Computed values

the Zn3S2Se (11-20) surface (space group P3m1, trigonal) (7.7 Å slab) was studied in PBEsol, where its surface energy σ equals 0.45 J/m2.